We ran r²SCAN on thallium vanadium chloride (Tl2VCl6) [No. 225] and found that its net spin moment is 0.11 μ_B/atom.
We ran GGA-PBEsol on the (11-20) surface of zinc molybdenum fluoride (ZnMoF6) [No. 148] (film 5.2 angstroms in thickness) and found that its net spin moment is 0.25 μ_B/atom.